HISS gives the orthorhombic Au2RbAsS4 (100) surface [I222, orthorhombic] (9.3 Å thick) a calculated VBM–CBM gap of 2.5 eV.